Computed values

According to r2SCAN, tetragonal Y2NiPd3Al4 (space group P-4m2, tetragonal) has a resistivity times mean free path along worst axis of 20.1 ×10⁻¹⁶ Ω m².
According to r2SCAN, orthorhombic La3Ni2Al2 (space group Pbcm, orthorhombic) has an electrons per atom (filled shells, La 5d) of 2.3, a band centre from the Fermi level (filled shells, La 5d) of -1.89 eV, an electrons per atom (filled shells, La 4f) of 0.2, a band centre from the Fermi level (filled shells, La 4f) of -1.33 eV, an electrons per atom (filled shells, Ni 3d) of 8.9 and a band centre from the Fermi level (filled shells, Ni 3d) of -1.92 eV.
At the r2SCAN level, MnIr4Ga3 (space group I4/mmm) (remark: metallic, and in good metals electrons carry most of the heat) shows a bulk over shear modulus of 2.42, a longitudinal sound speed of 4.91 km/s, a transverse sound speed of 2.54 km/s, a mean sound speed of 2.84 km/s, a Debye temperature of 352 K and a minimum lattice thermal conductivity of 0.96 W/(m K).
At the r2SCAN level, monoclinic Ba4PdRe2O12 (space group C2/m, monoclinic) shows a distance to the next valence band of 0.03 eV.
According to r2SCAN, orthorhombic CrFeRh2 (space group Pmmm, orthorhombic) has a reflectance (450 nm) of 64 %, a reflectance (550 nm) of 66 %, a reflectance (633 nm) of 66 % and a reflectance (650 nm) of 67 %.
At the r2SCAN+rVV10 level, Rb3K3MgCl8 (space group R-3m) shows a distance to the next valence band of 0.00 eV.
According to r2SCAN+rVV10 shifted to the HSE06 gap, triclinic C12H13F3N2O5 (space group P1, triclinic) has an onset of direct absorption at 1 per μm of 3.23 eV, a calculated onset above band gap of 0.01 eV, an onset of direct absorption at 10 per μm of 3.24 eV, a direct absorption at 589 nm of 0.00 per μm and an efficiency of an ideal solar cell 0.5 μm thick by direct absorption of 2.6 %.
At the r2SCAN level, cubic NiAlSn (space group F-43m, cubic) shows a unscreened plasma energy of free electrons of 7.20 eV, a lowest plasmon of 15.53 eV, a sunlight absorbed by an opaque piece of 37 %, a daylight through a 10 nm film of 35 % and a mean interband ε2 from 800 to 2500 nm of 4.9.
According to r2SCAN+rVV10, AgBiTe2 (space group R-3m) has an interband ε2 (3 eV) of 16 and an interband ε2 (5 eV) of 1.5.
According to r2SCAN+U+rVV10, CsPb2VBr8 (space group P-1) has a nearest neighbours (V–Br) of 2.53 Å, a nearest neighbours (Pb–Br) of 2.90 Å and a nearest neighbours (Cs–Br) of 3.59 Å.
At the r2SCAN level, the 119Sn Mössbauer parameters of cubic Rb4U3SnO12 (space group Im-3m, cubic) shows an isomer shift against CaSnO3 or SnO2 (Sn) of 4.21 mm/s and a quadrupole splitting (Sn) of 0.00 mm/s.
According to r2SCAN+rVV10, tetragonal Ba3EuI8 (space group I4/mmm, tetragonal) has a distance to the next valence band of its spin of 0.03 eV and a distance to the valence top of the other spin of 2.01 eV.